| Crystal | Case | Functional | Result |
|---|---|---|---|
| third transition state in the aqueous cleavage of the Si-O bond of Si(OH)F2-OH by H2PO4⁻ | 3 further explicit waters, etchant at 1 mol/L, associative path; at this point: Si-O breaks | B3LYP-D4/C-PCM | r(Si–O_leaving) 2.269 angstrom; magnitude of the imaginary frequency ν‡ 156 cm-1 |
| first transition state in the aqueous cleavage of the Si-O bond of Si-OH at a bridgehead of the cage Si(OSiH2O)3SiH (a cluster model of SiO2) by OH⁻ | 3 further explicit waters, etchant at 1 mol/L, associative path; at this point: Si-O forms and H transfer | B3LYP-D4/C-PCM | r(Si–O_leaving) 1.632 angstrom; magnitude of the imaginary frequency ν‡ 188 cm-1; r(Si–O, forming) 2.488 angstrom; forming bond–leaving group bond angle 75 degrees |